Computed values

Calculations on RbNbO3 (space group P4mm) with HSE06@PBE (remark: doubtful: the cells may differ in a second way, such as a distortion that only some of them made, so their differences needn't come from the stated change) yield a calculated bandgap energy of 3.63 eV.

Calculations on ordered Ga₀.₅Al₀.₅As₀.₅Sb₀.₅ (space group R3m) ((0001)-plane biaxial strain: -3%) with PBE+D3(BJ) yield a calculated bandgap energy of 0.19 eV.

Calculations on SiC (space group Cm) with LAK yield a DOS near EF (about ±0.2 eV) of 0.158 states/eV per atom.

With r²SCAN, we obtain for Cs₂SiCl₂F₄ (space group I4/mmm) ((110)-plane biaxial strain: +1%) a cell volume per atom of 22.7 Å^3/atom.

With PET-OMat-S (machine-learned potential), we obtain for ordered Ga₁.₅Al₀.₅NP (space group Cm) a cell volume per atom of 15.7 Å^3/atom.

Calculations on Cr₂Cu₃LiF₁₂ (space group Cmmm) with PBE+U yield a largest local spin magnetic moment μ_spin of 2.940 μ_B.

Calculations on TaZrCN (space group P4/mmm) (+1.6% strain along [001], no Poisson relaxation) with r²SCAN yield a DOS near EF (about ±0.2 eV) of 0.333 states/eV per atom, a mean Fermi velocity ⟨vF⟩ of 8.650 10⁵ m/s, a total energy per atom referenced to zero strain of 4.870 meV/atom and a σ_uniaxial (tensile > 0) of 8.702 GPa.

Calculations on an isolated sheet of WTe₂ (uniaxial ε = -1.5% along the shortest lattice translation) with PBE yield a calculated bandgap energy of 1.15 eV.